{"compound": "Rh3Al4", "space_group": "Cm", "method": "DFT (PBEsol)", "average distance from the Rh site to its first coordination shell [Å]": 2.718}
{"compound": "GeSiO4", "space_group": "P21/c", "method": "PW91", "remark": "doubtful: the differences between the cells may be largely numerical noise or rounding", "harmonic mean of the directional hole effective masses [m₀]": 1.308}
{"compound": "Nb", "space_group": "Im-3m", "measured": "bulk modulus = 171 GPa (isothermal, K' fixed at ultrasonic value, high-pressure X-ray diffraction)", "method": "DFT (LDA)", "bulk modulus B [GPa]": 193}
{"compound": "BVC2", "space_group": "P63mc", "method": "DFT (PBEsol)", "cell volume per atom [Å^3/atom]": 8.8}
{"compound": "Li6O2ClBr", "space_group": "P4/mmm", "system": "+3.6% uniaxial strain along [001], other dimensions held", "method": "HSE06@PBE", "computed band gap Eg [eV]": 5.92}
{"compound": "SnSSe", "space_group": "P2/m", "system": "+2% uniaxial strain along [001]", "method": "SevenNet-l3i5+D3(BJ) (machine-learned potential)", "cell volume per atom [Å^3/atom]": 24.7}
{"compound": "CaCu5-type Cu5Sr", "system": "-3% biaxial strain in the (0001) plane, other dimensions held", "method": "DFT (PBEsol)", "nearest-neighbor distance averaged over all atoms [Å]": 2.527, "shortest Sr–neighbor distance in the first coordination shell [Å]": 2.902, "longest Sr–X distance (X = first-shell neighbor) [Å]": 3.197}
{"compound": "KCaF3", "space_group": "Pm-3m", "measured": "KCaF3 (Pnma): band gap = 10.86 eV", "method": "HSE06@PBE", "computed band gap Eg [eV]": 8.25}
{"compound": "NiCoSi2", "space_group": "P21", "method": "DFT (PBE)", "formation energy from the elements [eV atom⁻¹]": -0.52}
{"compound": "Mo4SSe5Te2", "space_group": "P3m1", "system": "-0.8% biaxial strain in the (0001) plane", "method": "PBE0@PBE", "computed band gap Eg [eV]": 1.40}
{"compound": "α-cristobalite silica", "measured": "bulk modulus = 11.5 GPa (α-cristobalite (cristobalite I))", "method": "PET-OMat-S+D3(BJ) (machine-learned potential)", "bulk modulus B [GPa]": 17}
{"compound": "BNbO4", "space_group": "I41/amd", "method": "DFT (LDA)", "remark": "without LO-TO splitting", "highest-frequency Γ mode without LO–TO splitting [cm^-1]": 1011}